LDA gives the (11-20) facet of AgRu (space group R-3m, rhombohedral) (d_slab = 8.1 Å) a work function of 4.46 eV.

HSE predicts that In3GaAl4Sb3As5 (space group Pm, monoclinic) has an energy of mixing from In3GaAl4Sb8 and In3GaAl4As8 in the Pm structure of 21.23 meV/atom.